transfer of one oxygen atom from N2O* to the surface, leaving N2*, on Ir(111) initially covered with 1.9 EtCp groups/nm², slab cell with a surface area of 1.61 nm² | rev-vdW-DF2 (remark: this method missed its lab check on clean surfaces' barriers; no saddle was found on the path) | energy of the proposed path's top above the adsorbed reactant 0.00 eV | energy of the proposed path's top above the separately adsorbed products 1.95 eV | energy of the proposed path's top relative to the gas-phase reactant -0.85 eV
reaction Al(CH3)3* → Al(CH3)2* + CH3* on Al/Ir-terminated IrAl(110) precovered with 2.9 CH2CHCH2 per nm², slab cell with a surface area of 1.02 nm² | rev-vdW-DF2 (remark: this method missed its lab check on clean surfaces' barriers; a bond is so stretched that an adsorbate may be little more than its pieces; an adsorbed state may be short-lived; it may split as it lands; no saddle, as the path falls straight to the products) | energy of the proposed path's top above the adsorbed reactant 0.11 eV
dissociation of adsorbed SiBrCH3 into adsorbed SiCH3 and Br on W(110) | optB88-vdW//rev-vdW-DF2 (remark: the same calculation in rev-vdW-DF2 missed its lab check; no saddle, as the path falls straight to the products) | energy of the proposed path's top above the adsorbed reactant 0.09 eV
Hf(HF)(NH)F2* formation from Hf(NH2)F3* on Hf/N-terminated HfN(100) | rev-vdW-DF2 (remark: this method missed its lab check; probably too high; no saddle, and the path may rise further) | energy of the proposed path's top above the adsorbed reactant 2.96 eV
the reaction Al(C2H5)3* → Al(C2H5)2* + C2H5* on Al/Co-terminated CoAl(110) | optB88-vdW//rev-vdW-DF2 (remark: the same calculation in rev-vdW-DF2 missed its lab check; no saddle, as the path falls straight to the products) | energy of the proposed path's top above the adsorbed reactant 0.05 eV
splitting of surface-bound SiH2Cl2 into adsorbed SiHCl2 and one hydrogen adatom on the silicon-terminated (10-12) face of NbSi2 precovered with 9.1 chlorine atoms per square nanometer, slab cell with a surface area of 1.53 nm² | r2SCAN+rVV10//rev-vdW-DF2 (remark: the same calculation in rev-vdW-DF2 missed its lab check on clean surfaces' barriers; the surface itself rearranges; the layer rearranges into a lower form than its reference; an adsorbed state may be short-lived; it may split as it lands; the layer has a lower arrangement that the search missed; counts from the reactant's rearranged layer; the top may be too high, as its layer is in a higher form than the reactant's; the search may have missed a lower arrangement of the layer; may include a further rebuilding of the surface; the barrier may be far too high, as the top wasn't joined to the reactant; no saddle, as the path falls straight to the products) | energy of the proposed path's top above the adsorbed reactant 1.58 eV
dissociation step *Ru(CH3)F4 → *RuF4 + *CH3 on the (110) facet of RuAl terminated by both Al and Ru | r2SCAN+rVV10//rev-vdW-DF2 (remark: the same calculation in rev-vdW-DF2 missed its lab check; the barrier may be far too high, as the top wasn't joined to the reactant; no saddle, as the path falls straight to the products; the slab's lower magnetic state isn't used) | energy of the proposed path's top above the adsorbed reactant 0.39 eV
reaction AlH3(N(CH3)3)* → AlH3* + N(CH3)3* on Al-terminated γ-TiAl(110) precovered with 6.6 I per nm², slab cell with a surface area of 1.37 nm² | RPBE//rev-vdW-DF2 (remark: the layer rearranges into a higher form than its reference, and a lower one may exist; it may split as it lands; the surface itself rearranges; may include a further rebuilding of the surface; no saddle, and the path may rise further; the reactant is unbound in this method, so this means little) | energy of the proposed path's top above the adsorbed reactant 0.55 eV